r2SCAN + SOC run on CsI (space group Fm-3m), n-type conduction finished: largest ratio of power factor to scattering time at 300 K = 8.9 ×10¹⁰ W/(m K² s), largest ratio of power factor to scattering time at 600 K = 32 ×10¹⁰ W/(m K² s), largest ratio of power factor to scattering time at 900 K = 62 ×10¹⁰ W/(m K² s)
HSE06 + SOC run on BaO8P2Pd (space group C2/m), hole carriers finished: largest ratio of power factor to scattering time at 300 K = 9.5 ×10¹⁰ W/(m K² s), largest ratio of power factor to scattering time at 600 K = 17 ×10¹⁰ W/(m K² s), largest ratio of power factor to scattering time at 900 K = 22 ×10¹⁰ W/(m K² s)
HSE06 + SOC run on baryte (BaO4S), n-type conduction finished: maximum PF/τ at 300 K with a Seebeck coefficient of at least 100 μV/K in magnitude = 2.9 ×10¹⁰ W/(m K² s), maximum PF/τ at 600 K with a Seebeck coefficient of at least 100 μV/K in magnitude = 7.6 ×10¹⁰ W/(m K² s), maximum PF/τ at 900 K with a Seebeck coefficient of at least 100 μV/K in magnitude = 15 ×10¹⁰ W/(m K² s)
r2SCAN + SOC run on InSe3Te (space group P21/m), n-type conduction (remark: The undoped crystal's own electrons and holes change the coefficient by 10 μV/K or more up to 10²⁰ per cm³ at 300 K, up to 10²⁰ at 600 K and up to 10²¹ at 900 K, and the second set's often at heavier doping and lower temperature too. Those values, of which some even have their sign reversed, hang on the overlap, and on giving electrons and holes the same relaxation time. r2SCAN can close a real gap. HSE06 gives these bands no gap) finished: largest ratio of power factor to scattering time at 300 K = 0.31 ×10¹⁰ W/(m K² s), largest ratio of power factor to scattering time at 600 K = 0.52 ×10¹⁰ W/(m K² s), largest ratio of power factor to scattering time at 900 K = 0.88 ×10¹⁰ W/(m K² s)
HSE06 + SOC run on langasite-type Ga5La3O14Zr, n-type conduction finished: largest ratio of power factor to scattering time at 300 K = 2.7 ×10¹⁰ W/(m K² s), largest ratio of power factor to scattering time at 600 K = 7.5 ×10¹⁰ W/(m K² s), largest ratio of power factor to scattering time at 900 K = 13 ×10¹⁰ W/(m K² s)
HSE06 + SOC run on AlNaP2S6 (space group Fdd2), hole carriers finished: largest ratio of power factor to scattering time at 300 K = 17 ×10¹⁰ W/(m K² s), largest ratio of power factor to scattering time at 600 K = 19 ×10¹⁰ W/(m K² s), largest ratio of power factor to scattering time at 900 K = 18 ×10¹⁰ W/(m K² s)
HSE06 + SOC run on BaMgO8S2 (space group R-3), n-type conduction finished: largest ratio of power factor to scattering time at 300 K = 6.4 ×10¹⁰ W/(m K² s), largest ratio of power factor to scattering time at 600 K = 14 ×10¹⁰ W/(m K² s), largest ratio of power factor to scattering time at 900 K = 22 ×10¹⁰ W/(m K² s)
r2SCAN + SOC run on pyrostilpnite (Ag3S3Sb), n-type conduction finished: largest ratio of power factor to scattering time at 300 K = 16 ×10¹⁰ W/(m K² s), largest ratio of power factor to scattering time at 600 K = 34 ×10¹⁰ W/(m K² s), largest ratio of power factor to scattering time at 900 K = 41 ×10¹⁰ W/(m K² s)
HSE06 + SOC run on CuMg2GaS4 (space group I-42m), electrons finished: largest ratio of power factor to scattering time at 300 K = 2.0 ×10¹⁰ W/(m K² s), largest ratio of power factor to scattering time at 600 K = 6.1 ×10¹⁰ W/(m K² s), largest ratio of power factor to scattering time at 900 K = 16 ×10¹⁰ W/(m K² s)
HSE06 + SOC run on HfS5Sr2Zn (space group Cmc21), hole carriers finished: largest ratio of power factor to scattering time at 300 K = 6.5 ×10¹⁰ W/(m K² s), largest ratio of power factor to scattering time at 600 K = 15 ×10¹⁰ W/(m K² s), largest ratio of power factor to scattering time at 900 K = 23 ×10¹⁰ W/(m K² s)
r2SCAN + SOC run on SrCaYBiO6 (space group P-1), electrons finished: maximum PF/τ at 300 K with a Seebeck coefficient of at least 100 μV/K in magnitude = 7.5 ×10¹⁰ W/(m K² s)
r2SCAN + SOC run on zinc-blende InN, n-type conduction (remark: The undoped crystal's own electrons and holes change the coefficient by 10 μV/K or more up to 10¹⁸ per cm³ at 300 K, up to 10¹⁹ at 600 K and up to 10¹⁹ at 900 K, and the second set's often at heavier doping and lower temperature too. Those values hang on the gap, and on giving electrons and holes the same relaxation time. r2SCAN can close a real gap. HSE06 gives these bands a gap of 0.48 eV) finished: largest ratio of power factor to scattering time at 300 K = 0.52 ×10¹⁰ W/(m K² s), largest ratio of power factor to scattering time at 600 K = 2.0 ×10¹⁰ W/(m K² s), largest ratio of power factor to scattering time at 900 K = 3.9 ×10¹⁰ W/(m K² s)
r2SCAN + SOC run on NASICON-type AgO12P3Ti2, hole carriers finished: largest ratio of power factor to scattering time at 300 K = 8.6 ×10¹⁰ W/(m K² s), largest ratio of power factor to scattering time at 600 K = 12 ×10¹⁰ W/(m K² s), largest ratio of power factor to scattering time at 900 K = 11 ×10¹⁰ W/(m K² s)
r2SCAN + SOC run on Ca6O8Zr (space group Fm-3m), hole carriers (remark: The holes are so heavy that they may hop rather than move in bands, which the calculation assumes) finished: largest ratio of power factor to scattering time at 300 K = 24 ×10¹⁰ W/(m K² s), largest ratio of power factor to scattering time at 600 K = 32 ×10¹⁰ W/(m K² s), largest ratio of power factor to scattering time at 900 K = 36 ×10¹⁰ W/(m K² s)
r2SCAN + SOC run on Ca3Al2O6 (space group I4/mmm), holes finished: largest ratio of power factor to scattering time at 300 K = 6.2 ×10¹⁰ W/(m K² s), largest ratio of power factor to scattering time at 600 K = 14 ×10¹⁰ W/(m K² s), largest ratio of power factor to scattering time at 900 K = 26 ×10¹⁰ W/(m K² s)
HSE06 + SOC run on BaO11P2Ta2 (space group R-3m), n-type conduction finished: maximum PF/τ at 300 K with a Seebeck coefficient of at least 100 μV/K in magnitude = 4.8 ×10¹⁰ W/(m K² s)
r2SCAN + SOC run on Y2MoSiO8 (space group I-4), electrons finished: largest ratio of power factor to scattering time at 300 K = 9.3 ×10¹⁰ W/(m K² s), largest ratio of power factor to scattering time at 600 K = 13 ×10¹⁰ W/(m K² s), largest ratio of power factor to scattering time at 900 K = 14 ×10¹⁰ W/(m K² s)
r2SCAN + SOC run on AsRhS4 (space group C2/m), n-type conduction (remark: The undoped crystal's own electrons and holes change the coefficient by 10 μV/K or more up to 10¹⁹ per cm³ at 900 K, and the second set's often at heavier doping and lower temperature too. Those values hang on the gap, and on giving electrons and holes the same relaxation time. r2SCAN usually makes a gap too narrow. HSE06 gives these bands a gap of 1.41 eV) finished: largest ratio of power factor to scattering time at 300 K = 14 ×10¹⁰ W/(m K² s), largest ratio of power factor to scattering time at 600 K = 30 ×10¹⁰ W/(m K² s), largest ratio of power factor to scattering time at 900 K = 41 ×10¹⁰ W/(m K² s)
HSE06 + SOC run on Ag2SiTe2Se (space group Cmc21), electrons finished: maximum PF/τ at 300 K with a Seebeck coefficient of at least 100 μV/K in magnitude = 1.7 ×10¹⁰ W/(m K² s)
r2SCAN + SOC run on Ba3S2Se (space group P-3m1), hole carriers finished: largest ratio of power factor to scattering time at 300 K = 17 ×10¹⁰ W/(m K² s), largest ratio of power factor to scattering time at 600 K = 34 ×10¹⁰ W/(m K² s), largest ratio of power factor to scattering time at 900 K = 45 ×10¹⁰ W/(m K² s)
r2SCAN + SOC run on CuS2SeSnY (space group Cmcm), hole carriers (remark: The undoped crystal's own electrons and holes change the coefficient by 10 μV/K or more up to 10¹⁸ per cm³ at 900 K, and the second set's often at heavier doping and lower temperature too. Those values hang on the gap, and on giving electrons and holes the same relaxation time. r2SCAN usually makes a gap too narrow. HSE06 gives these bands a gap of 1.69 eV) finished: largest ratio of power factor to scattering time at 300 K = 16 ×10¹⁰ W/(m K² s), largest ratio of power factor to scattering time at 600 K = 28 ×10¹⁰ W/(m K² s), largest ratio of power factor to scattering time at 900 K = 38 ×10¹⁰ W/(m K² s)
HSE06 + SOC run on cubic BaSnO3 (space group Pm-3m), holes finished: largest ratio of power factor to scattering time at 300 K = 32 ×10¹⁰ W/(m K² s), largest ratio of power factor to scattering time at 600 K = 64 ×10¹⁰ W/(m K² s), largest ratio of power factor to scattering time at 900 K = 89 ×10¹⁰ W/(m K² s)
HSE06 + SOC run on Ba2SrMoO6 (space group I4/m), electrons finished: maximum PF/τ at 300 K with a Seebeck coefficient of at least 100 μV/K in magnitude = 11 ×10¹⁰ W/(m K² s)
HSE06 + SOC run on AlH2Na3O9P2 (space group C2/m), hole carriers (remark: The holes are so heavy that they may hop rather than move in bands, which the calculation assumes) finished: largest ratio of power factor to scattering time at 300 K = 1.2 ×10¹⁰ W/(m K² s), largest ratio of power factor to scattering time at 600 K = 0.88 ×10¹⁰ W/(m K² s), largest ratio of power factor to scattering time at 900 K = 1.2 ×10¹⁰ W/(m K² s)
HSE06 + SOC run on K2O3Pb2 (space group I213), hole carriers finished: largest ratio of power factor to scattering time at 300 K = 2.2 ×10¹⁰ W/(m K² s), largest ratio of power factor to scattering time at 600 K = 5.8 ×10¹⁰ W/(m K² s), largest ratio of power factor to scattering time at 900 K = 10 ×10¹⁰ W/(m K² s)
HSE06 + SOC run on BaLa2N4Ti (space group Cmcm), n-type conduction finished: largest ratio of power factor to scattering time at 300 K = 9.9 ×10¹⁰ W/(m K² s), largest ratio of power factor to scattering time at 600 K = 27 ×10¹⁰ W/(m K² s), largest ratio of power factor to scattering time at 900 K = 44 ×10¹⁰ W/(m K² s)
HSE06 + SOC run on AuCuSe3Te (space group P21/m), hole carriers finished: maximum PF/τ at 600 K with a Seebeck coefficient of at least 100 μV/K in magnitude = 12 ×10¹⁰ W/(m K² s)
r2SCAN + SOC run on MgPt2Sb2Zr (space group I-42d), hole carriers (remark: The undoped crystal's own electrons and holes change the coefficient by 10 μV/K or more up to 10¹⁹ per cm³ at 600 K and up to 10¹⁹ at 900 K, and the second set's often at heavier doping and lower temperature too. Those values hang on the gap, and on giving electrons and holes the same relaxation time. HSE06 gives these bands a gap of 0.46 eV) finished: maximum PF/τ at 300 K with a Seebeck coefficient of at least 100 μV/K in magnitude = 3.2 ×10¹⁰ W/(m K² s), maximum PF/τ at 600 K with a Seebeck coefficient of at least 100 μV/K in magnitude = 15 ×10¹⁰ W/(m K² s)
HSE06 + SOC run on C4O4Ru (space group Ibam), hole carriers finished: largest ratio of power factor to scattering time at 300 K = 12 ×10¹⁰ W/(m K² s), largest ratio of power factor to scattering time at 600 K = 22 ×10¹⁰ W/(m K² s), largest ratio of power factor to scattering time at 900 K = 29 ×10¹⁰ W/(m K² s)
r2SCAN + SOC run on Al2GaTe3 (space group C2/m), n-type conduction finished: largest ratio of power factor to scattering time at 300 K = 18 ×10¹⁰ W/(m K² s), largest ratio of power factor to scattering time at 600 K = 47 ×10¹⁰ W/(m K² s), largest ratio of power factor to scattering time at 900 K = 71 ×10¹⁰ W/(m K² s)
HSE run on TlTbS2 (space group R-3m), electrons finished: largest ratio of power factor to scattering time at 300 K = 20 ×10¹⁰ W/(m K² s), largest ratio of power factor to scattering time at 600 K = 65 ×10¹⁰ W/(m K² s), largest ratio of power factor to scattering time at 900 K = 110 ×10¹⁰ W/(m K² s)
HSE06 + SOC run on ordered Ga0.5Al0.5Sb (space group I-42d), n-type conduction finished: largest ratio of power factor to scattering time at 300 K = 23 ×10¹⁰ W/(m K² s), largest ratio of power factor to scattering time at 600 K = 71 ×10¹⁰ W/(m K² s), largest ratio of power factor to scattering time at 900 K = 130 ×10¹⁰ W/(m K² s)